Simulation summary

[PBEsol ΔSCF on r2SCAN+rVV10 geometries] bare Al(111), Co atom (in C5H5Co; bonded to 5 C, and to 4 Al of the surface) of the adsorbed product of the step CoCp2 → Co(C5H5)* + C5H5*, coverage 0.91 per nm² (remark: its lab check passed, but had no case like this; its calibration, in a metal, may not carry over; the product may have lower forms; less sure for a transition metal in a compound): Co 2p3/2 core-level binding energy (CLBE, Fermi-level reference, aligned to one measured peak) = 778.53 eV
[RPBE ΔSCF on r2SCAN+rVV10 geometries] bare Co(0001) slab, surface Co atom (bonded to 9 Co, and to 3 C of the adsorbate; level with the adsorbate-free surface's top heavy atom) beside intact adsorbed Mo(C6H6)2, coverage 1.19 per nm² (remark: its lab check passed, but had no case like this; partly dissociated, with a bond stretched by over 18%; its calibration, in a metal, may not carry over; about the mean of a spin-split line): Co 2p3/2 core-level binding energy (CLBE, Fermi-level reference, aligned to one measured peak) = 778.29 eV